Computed values

Calculations on hydrogen on the oxygen site (H_O) in tetragonal VLaO4 (doped with 3.12% hydrogen) with r2SCAN meta-GGA yield a calculated energy separation between the highest filled and lowest empty states of 0.579 eV.
With DD-RSH-CAM, we obtain for cadmium on the indium site (Cd_In) (site 1 of 2) in orthorhombic ordered In0.5Al0.5N in Pmm2, No. 25 (1 of 12 replaced) a calculated energy separation between the highest filled and lowest empty states of 0.965 eV, a net μ_spin per cell of 1 μ_B and a maximum local spin moment of 0.397 μ_B.
Calculations on tetragonal SnHgAs2 in I-42d, No. 122 with r2SCAN+rVV10 yield a calculated energy separation between the highest filled and lowest empty states of 0.000 eV.
Calculations on fluorine on the chlorine site (F_Cl) (2-fold site) in rhombohedral RbCl3 in R-3m, No. 166 (doped with 8.33% fluorine) with HSE06 hybrid DFT yield a calculated energy separation between the highest filled and lowest empty states of 3.119 eV.
Calculations on indium on the tungsten site (In_W) in tetragonal WO3 in P-421m, No. 113 (1 of 8 replaced) with DD-RSH-CAM yield a calculated energy separation between the highest filled and lowest empty states of 2.284 eV, a net μ_spin per cell of 3 μ_B and a maximum local spin moment of 0.984 μ_B.
With HSE06 hybrid DFT, we obtain for copper on the magnesium site (Cu_Mg) in trigonal MgCa2O3 in P-3m1, No. 164 (1 of 4 replaced) a calculated energy separation between the highest filled and lowest empty states of 2.680 eV, a net μ_spin per cell of 1 μ_B and a maximum local spin moment of 0.759 μ_B.
With DFT (PBEsol), we obtain for a neutral zinc interstitial (Zn_i) in trigonal Zn2MgSeTe2 in P3m1, No. 156 (24-site supercell) a calculated energy separation between the highest filled and lowest empty states of 0.166 eV.
Calculations on trigonal PbAgCsF6 in P312, No. 149 with HSE06 hybrid DFT yield a calculated energy separation between the highest filled and lowest empty states of 3.481 eV.
Calculations on germanium on the indium site (Ge_In) (site 2 of 2) in rhombohedral Al2In2BAs5 in R3m, No. 160 (1 of 8 replaced) with DFT-LDA yield a calculated energy separation between the highest filled and lowest empty states of 0.000 eV.
Calculations on neutral tin on the sulfur site (Sn_S) (next to 1 Cu, 1 In and 2 Sn) in orthorhombic Sn2In2CuAgS8 in Imm2, No. 44 (28-site supercell) with HSE06 hybrid DFT yield a calculated energy separation between the highest filled and lowest empty states of 0.000 eV.
With r2SCAN-L, we obtain for silicon on the indium site (Si_In) (site 2 of 2) in orthorhombic ordered In0.75Ga0.25As in Pmm2, No. 25 (1 of 12 replaced) a calculated energy separation between the highest filled and lowest empty states of 0.000 eV.
Calculations on selenium on the lithium site (Se_Li) in ferroelectric TaLiO3 in R3c, No. 161 (1 of 8 replaced) with HSE06 hybrid DFT yield a calculated energy separation between the highest filled and lowest empty states of 0.000 eV, a net μ_spin per cell of 1 μ_B and a maximum local spin moment of 0.404 μ_B.
Calculations on hexagonal AgBaSb in P-6m2, No. 187 with DFT (PBEsol) yield a calculated energy separation between the highest filled and lowest empty states of 0.000 eV.
Calculations on iridium on the strontium site (Ir_Sr) in orthorhombic SnSrO3 in Imma, No. 74 (1 of 8 replaced) with optB88-vdW yield a calculated energy separation between the highest filled and lowest empty states of 0.000 eV.
With HSE06 hybrid DFT, we obtain for arsenic on the phosphorus site (As_P) (site 2 of 4) in monoclinic ordered Ga1.25Al0.75NP in Pm, No. 6 (1 of 8 replaced) a calculated energy separation between the highest filled and lowest empty states of 0.000 eV.
Calculations on lithium on the antimony site (Li_Sb) (site 2 of 3) in trigonal SbTe in P-3m1, No. 164 (1 of 24 replaced) with r2SCAN meta-GGA yield a calculated energy separation between the highest filled and lowest empty states of 0.000 eV.